We ran r2SCAN+rVV10//rev-vdW-DF2 on the reaction Ni(dmap)* + H* → Ni* + Hdmap* on Si-terminated NiSi2(111) (Hdmap: 1-dimethylamino-2-propanol, dmap: 1-dimethylamino-2-propoxide) (remark: the same calculation in rev-vdW-DF2 missed its lab check; the saddle is only one stage's, and another may be higher; DFT didn't follow the whole path) and found that its activation barrier from the separately adsorbed reactants is 2.29 eV.

We ran r2SCAN+rVV10//rev-vdW-DF2 on HCl adsorbed on Rh(111) precovered with 6.0 N per nm² (1.01 nm² cell) (remark: the same calculation in rev-vdW-DF2 missed its lab check on clean surfaces; the layer has a lower arrangement that the search missed; the slab's lower magnetic state isn't used) and found that its adsorption energy (negative if bound) is -0.67 eV and its change in adsorption energy from the clean surface (positive if weaker) is -0.23 eV.